IrLaH6 (R-3m, rhombohedral) | r²SCAN | harmonic average of the effective mass of holes over crystal directions: 0.468 m₀
AuRb2Br (Fm-3m, cubic) | r²SCAN | harmonic average of the effective mass of holes over crystal directions: 1.030 m₀ | G_Hill: 9.73 GPa | E_Hill: 24.30 GPa | C11: 32.46 GPa | C12: 7.92 GPa
ZnHgBeTe3 (Imm2, orthorhombic) | DFT-LDA | harmonic average of the effective mass of holes over crystal directions: 0.163 m₀
CsRbTe (F-43m) | GGA-PBEsol (remark: doubtful) | harmonic average of the effective mass of holes over crystal directions: 1.920 m₀
Rb2Ag2ThO4 (C2/m) | mBEEF | harmonic average of the effective mass of holes over crystal directions: 1.971 m₀
PdKRbBr4 (Pmmm, orthorhombic) | r²SCAN (remark: doubtful) | harmonic average of the effective mass of holes over crystal directions: 3.276 m₀
In4S4TeSe (C2/m) | r²SCAN | harmonic average of the effective mass of holes over crystal directions: 0.362 m₀
GaB3N4 (P-43m, cubic) | WC | harmonic average of the effective mass of holes over crystal directions: 0.668 m₀